{"formula": "one additional Al atom in an amorphous SiOₓ network with x = 1.5", "case": "charge state 0, ground-state site in each structural model, averaged over models", "xc": "r²SCAN", "remark": "not checked against measurements; the glass is a bond-switching model", "solution energy with bulk aluminum as the reference state [eV]": 1.35, "solution energy (atomic Al reference) [eV]": -2.24}
{"formula": "CH₄ surface species on a Mo₃Si(110) slab with silicon termination", "xc": "rev-vdW-DF2", "r(C–H) within the adsorbate [Å]": 1.10}
{"formula": "the gas-phase dissociative ionization e⁻ + PO2F → POF + O⁺ + 2 e⁻", "xc": "ωB97M-V//ωB97X-D3(BJ)", "remark": "not checked against measurements", "thermochemical onset at 0 K [eV]": 18.37}
{"formula": "interstitial O in amorphous Ga2O3", "case": "at a site where it rests at charge 0 as a peroxide ion, with O bonded to Ga at 1.89 Å, Ga at 2.02 Å, and O bonded to Ga at 1.88 Å, Ga at 2.05 Å, Fermi level at the conduction band minimum, against ½O2", "xc": "DD-PBE0", "remark": "a learned potential made the glass; not checked against measurements, and a related check on crystals missed; a single hole may be bound too weakly; one site in one model", "E_f (q = -1) [eV]": -0.19}
{"formula": "Σ75 (7-51)[11-2] symmetric tilt grain boundary in fcc Rh", "xc": "r²SCAN", "closest Rh-Rh approach [Å]": 2.47}
{"formula": "wurtzite-structure GaN containing 4.17 at.% zinc and 4.17 at.% titanium relative to total cations", "case": "fully relaxed, single Ga₄₄Zn₂Ti₂N₄₈ SQS, single domain", "xc": "r²SCAN", "remark": "not checked against measurements", "stiffness coefficient C11 [GPa]": 348, "stiffness coefficient C12 [GPa]": 133, "stiffness coefficient C13 [GPa]": 99, "stiffness coefficient C33 [GPa]": 379, "stiffness coefficient C44 [GPa]": 93}
{"formula": "gas-phase dissociation ZnMeBr⁻ → ZnBr⁻ + CH3", "xc": "ωB97M-V//ωB97X-D3(BJ)", "remark": "not checked against measurements", "ΔE_diss(0 K) [eV]": 1.18}
{"formula": "non-crystalline In–Ga–Zn oxide with [In]:[Ga]:[Zn] = 3:1:2", "case": "O atom (bonded to 1 In and 2 Ga; 3.69 Å from the defect) at interstitial H (charge +1; as a hydroxyl; nearest metals Zn at 2.3 Å, Zn at 2.4 Å, In at 2.6 Å, In at 2.6 Å and In at 2.8 Å)", "xc": "r²SCAN", "remark": "not checked against measurements; a learned potential made the glass; without the cell's charged background, about 0.2 eV higher per unit of positive charge; with the core hole its sign may differ", "initial-state O 1s core-level shift (CLS) from the mean O binding energy in the defect-free film [eV]": 0.66, "O 1s binding energy shift in the initial-state approximation, relative to the same atom without the defect [eV]": 0.11}
{"formula": "the gas-phase reaction Mo(nPr)Cl5 → MoCl5 + nPr", "xc": "PBE0-D3(BJ)", "Mo-C bond length to the leaving ligand in the reactant [Å]": 2.209, "total Wiberg-Mayer bond order to the dissociating ligand": 0.75, "compliance-based force constant of the bond that breaks [N/m]": 135, "sum of Bader atomic charges over the leaving ligand in the reactant [e]": 0.11, "vertical electronic dissociation energy (unrelaxed fragments) [kJ/mol]": 179}
{"formula": "CCHCH₂CC/Ru(0001) adsorption system", "xc": "r2SCAN+rVV10//rev-vdW-DF2", "remark": "the same calculation in rev-vdW-DF2 missed its lab check", "formation energy with CH₄(g) and H₂(g) as reference states [eV]": 5.19}
{"formula": "He–Ag pair (neutral atoms, isolated)", "case": "most stable electronic state found within the spin-unrestricted approach", "xc": "scalar-relativistic r2SCAN", "number of excess majority-spin electrons at a distance of 2.2 Å": 1, "number of excess majority-spin electrons at a distance of 2.4 Å": 1, "number of excess majority-spin electrons at a distance of 2.6 Å": 1, "number of excess majority-spin electrons at a distance of 2.8 Å": 1}
{"formula": "beta-trisilicon tetranitride", "case": "vacancy-Ti pair (V_N–Ti_Si), charge -2, spin 1/2, on the N site with 3 Si at a mean 1.74 Å, about Cs symmetry, nucleus: Si with 3 N at 1.78 to 1.81 Å, 2.57 Å from the atom with the most spin, mean of 2 alike", "xc": "PBEsol on HSE06 geometries", "remark": "the isotropic part lacks core polarization", "A_iso(²⁹Si) [MHz]": 56.4, "A_dip(²⁹Si) (A∥ = A_iso + 2A_dip) [MHz]": -2.73}
{"formula": "gas-phase dissociation Ta(SiMe3)Cl4⁻ → TaCl4⁻ + SiMe3", "xc": "ωB97M-V//ωB97X-D3(BJ)", "remark": "not checked against measurements; a ground state's spin is unsure", "ΔE_diss(0 K) [eV]": 2.51}
{"formula": "non-crystalline In–Ga–Zn oxide with [In]:[Ga]:[Zn] = 2:2:1", "case": "O atom (bonded to 1 In and 2 Ga at 1.85 to 2.10 Å), defect-free quenched configuration #3", "xc": "HSE06 on r2SCAN geometries", "remark": "such values missed their lab check; a learned potential made the glass", "¹⁷O quadrupole coupling C_Q (eQV_zz/h) [MHz]": 5.60}
{"formula": "interstitial W in amorphous W₃₆Si₁₄N₅₀", "case": "initially placed in the largest voids and relaxed, averaged over sites", "xc": "PBEsol on r2SCAN geometries", "remark": "the same calculation in r2SCAN missed its lab check; a learned potential made the glass; the glass settled further at some sites; other atoms move most in some hops; single hops understate the barrier to diffusion", "lowest single-hop migration barrier [eV]": 1.87, "solution energy at the saddle point of the lowest-barrier hop, relative to bulk W [eV]": 2.04}
{"formula": "otherwise Cl-saturated Ge(001)(2×1)", "case": "reaction SiH4(g) → SiH3* + H* (dissociative adsorption) at the two atoms of one dimer (bare Ge and bare Ge), 2.56 nm² surface cell", "xc": "HSE06-D3(BJ)//r2SCAN+rVV10 with a ωB97M-V cluster correction", "remark": "not checked against measurements; the adsorbed state is at another site", "reactant adsorption energy (negative if bound) [eV]": -0.76}
{"formula": "α-cristobalite SiO2(101) with 4.9 single silanols per nm²", "case": "etch step (*O)2SiF2 + HF(g) → (*O)SiF3 + *OH (HF breaking the Si-O back bond; once the site has reacted with 1 HF), 1.63 nm² cell", "xc": "rev-vdW-DF2//r2SCAN+rVV10", "remark": "r2SCAN+rVV10 missed its lab check on barriers; a higher saddle may lie on the way", "Ea from the adsorbed state [eV]": 1.39, "TS energy relative to separated reactants [eV]": 0.79, "reverse activation energy [eV]": 1.01}
{"formula": "hydroxylated monoclinic HfO2(-111), with 2.3 terminal OH and 2.3 bridging OH per nm²", "case": "reaction O-H* + O-Hf(OH)3* → (O)2Hf(OH)2* + H2O (condensation; following O-H* + HfCl4 → O-HfCl3* + HCl and then O-HfCl3* + H2O → O-HfCl2(OH)* + HCl and then O-HfCl2(OH)* + H2O → O-HfCl(OH)2* + HCl and then O-HfCl(OH)2* + H2O → O-Hf(OH)3* + HCl; the grafted Hf is bonded to two O and one OH of the surface), 1.31 nm² cell", "xc": "r2SCAN+rVV10", "remark": "not checked against measurements", "reaction energy to the separated products [eV]": 2.06, "ΔE_rxn (adsorbed products, before desorption) [eV]": 0.80, "ΔE_des of the gaseous product [eV]": 1.26}
{"formula": "monoclinic HfO2(010) between W(110) electrodes", "case": "model's 49 O atoms bonded to three Hf in the monoclinic HfO2(010) in a stack", "xc": "PBEsol on r2SCAN geometries", "remark": "atoms' shifts narrowly missed their lab check; one small model of the interface; the shift's zero is unsure by a few tenths of an eV", "initial-state ⟨ΔBE⟩ of O 1s vs. the monoclinic HfO₂(010) average at 3–5.5 Å from the metal [eV]": -0.25, "minimum initial-state O 1s core-level shift relative to the mean line position 3 to 5.5 Å from the metal in monoclinic HfO₂(010) [eV]": -0.67, "max. initial-state O 1s BE shift vs. the mean line in m-HfO₂(010) 3–5.5 Å from the metal [eV]": 0.09}
{"formula": "trifluoroacetylacetone (enol) adsorbed on bare Ir(111)", "case": "undissociated, 0.98 molecules/nm²", "xc": "vdW-DF2", "remark": "the same calculation in r2SCAN+rVV10 missed its lab check", "binding energy to the surface (negative if bound) [eV]": -0.64}
{"formula": "IGZO", "sg": "R3m", "case": "K incorporated on the Zn sublattice", "xc": "r2SCAN with HSE06 band edges + a polaron self-interaction correction", "remark": "the host's gap may be too narrow; this method missed its lab check", "acceptor ionization energy (0/-) [eV]": 1.02, "transition level ε(0/-) measured down from the CBM [eV]": 2.01}
{"formula": "the aqueous cleavage of the Si-Si bond of Si(SiH3)(OH)2-SiH3 (a cluster model of silicon) by HF2⁻ with NH4⁺", "case": "3 further explicit waters, etchant at 1 mol/L, its parts already together, associative path", "xc": "PBE0-D3(BJ)/SMD//B3LYP-D4", "remark": "this method missed its lab check", "activation free energy at 25 °C (largest rise from the reactants or any earlier minimum) [kJ/mol]": 59.2, "log10 of the per-bond transition state theory rate in s⁻¹ at 25 °C with 1 M preformed etchant complex": 2.4}
{"formula": "near-interfacial V_O in an amorphous SiO₂/InGaZnO₄ bilayer, both layers amorphous", "case": "at a depth of 3.0 Å in amorphous SiO₂ from interface 2, 2-fold coordinated by Si", "xc": "r²SCAN", "remark": "one site in one model; not converged with the cell's size; the same calculation in HSE06 missed its lab check", "effective electron correlation energy, U_eff, of the defect in charge state +1 [eV]": -3.01}
{"formula": "otherwise H-terminated Si(110)", "case": "reaction SiH3CH3(g) → SiH2CH3* + H* (dissociative adsorption) at two bonded surface atoms (bare Si and bare Si), 1.25 nm² surface cell", "xc": "HSE06-D3(BJ)//r2SCAN+rVV10 with a CCSD(T) cluster correction", "remark": "r2SCAN+rVV10 missed its lab check on barriers", "Ea from the adsorbed state [eV]": 0.47, "transition state energy with respect to the isolated reactants [eV]": 0.01, "reverse activation energy [eV]": 2.42, "overall kinetic barrier (largest cumulative energy climb between any state and a later one) [eV]": 0.47}